Simulation summary

Task: estimate the r²SCAN result for a (011)-oriented surface of Na$_2$S$_2$O$_6$·2H$_2$O (Pnma) (H termination above O).
Answer: specific surface energy 0.20 J/m2